{"compound": "Pb2CdTe3", "space_group": "I4/mmm", "method": "r2SCAN", "density ρ [g/cm3]": 7.678, "mean distance to the closest neighbouring atom [angstrom]": 3.059, "a-axis length [angstrom]": 4.555, "length of lattice vector c [angstrom]": 18.96, "average Pb-site bond length (6 nearest neighbors) [angstrom]": 3.232}
{"compound": "Al4As3Sb", "space_group": "P-4m2", "method": "r2SCAN", "density ρ [g/cm3]": 3.861, "mean distance to the closest neighbouring atom [angstrom]": 2.496, "a-axis length [angstrom]": 4.105, "length of lattice vector c [angstrom]": 11.60, "average Al-site bond length (4 nearest neighbors) [angstrom]": 2.514}
{"compound": "AuIn4", "space_group": "I4_1/a, #88", "method": "r2SCAN", "density ρ [g/cm3]": 8.825, "mean distance to the closest neighbouring atom [angstrom]": 2.871, "a-axis length [angstrom]": 6.261, "length of lattice vector c [angstrom]": 12.60, "average In-site bond length (11 nearest neighbors) [angstrom]": 3.262}
{"compound": "Ru11Si5", "space_group": "Pm-3m, #221", "method": "r2SCAN", "density ρ [g/cm3]": 9.918, "mean distance to the closest neighbouring atom [angstrom]": 2.513, "a-axis length [angstrom]": 5.941, "average Ru-site bond length (8 nearest neighbors) [angstrom]": 2.585}
{"compound": "C6H14S5", "space_group": "C2, #5", "system": "pressure: 3 GPa", "method": "HSE06+D3", "density ρ [g/cm3]": 1.669, "mean distance to the closest neighbouring atom [angstrom]": 1.202, "S-site bond distance averaged over the first neighbor shell [angstrom]": 1.344}
{"compound": "AgNa2AsS4", "space_group": "Pmn21", "method": "r2SCAN", "density ρ [g/cm3]": 2.987, "mean distance to the closest neighbouring atom [angstrom]": 2.353, "a-axis length [angstrom]": 7.867, "unit-cell parameter b [angstrom]": 7.427, "length of lattice vector c [angstrom]": 6.793, "average Na-site bond length (4 nearest neighbors) [angstrom]": 2.750}
{"compound": "ordered Ta0.25Nb0.75B", "space_group": "Pm-3m, #221", "system": "[110] axis strained uniaxially by -1.6%", "method": "r2SCAN", "density ρ [g/cm3]": 8.633, "mean distance to the closest neighbouring atom [angstrom]": 2.290, "minimum first-shell coordination distance d_min of B [angstrom]": 2.290, "longest B–X distance (X = first-shell neighbor) [angstrom]": 2.305, "average Poisson strain [%]": 0.425}
{"compound": "Sc4ZrS", "space_group": "C2/c, #15", "method": "r2SCAN", "density ρ [g/cm3]": 3.632, "mean distance to the closest neighbouring atom [angstrom]": 2.622, "a-axis length [angstrom]": 15.23, "unit-cell parameter b [angstrom]": 5.927, "length of lattice vector c [angstrom]": 6.371, "cell angle beta (conventional cell) [°]": 105.5}